| compound | system | theory | remark | binding energy per atom against free atoms (positive if bound) [eV] |
|---|---|---|---|---|
| Sb_4/SiO2(101) (α-cristobalite, 2.4 OSiMe3 nm⁻², 2.4 OH nm⁻²) | lowest-energy structure found, unreacted with the surface | rev-vdW-DF2 | the same calculation in r2SCAN+rVV10 missed its lab check; may include a change of the surface itself | 2.52 |
| Sn_3/β-Si3N4(10-10) with surface NH2 and NH densities of 4.5 and 4.5 nm⁻², respectively | lowest-energy structure found, unreacted with the surface | r2SCAN+rVV10 | this method missed its lab check | 2.26 |